Computed values

Rb5K4Pt2C4I5 in C2/m by r2SCAN+rVV10 => volume 36.3 Å³/atom
CuMgMnPtSe4 in R3m by r2SCAN+rVV10 => volume 19.7 Å³/atom
Y3NiHfN5 in P-1 by r2SCAN => volume 12.7 Å³/atom
DyZr3N2 in P-3m1 by r2SCAN => volume 16.9 Å³/atom
P4O9 in Pnma by r2SCAN+rVV10 => volume 12.6 Å³/atom
HgWI6 in P-3 by r2SCAN+rVV10 => volume 42.7 Å³/atom
LiZn2ScS4 in P3m1 by r2SCAN+rVV10 => volume 18.6 Å³/atom
Zn2InN in P2_1/m by r2SCAN => volume 16.4 Å³/atom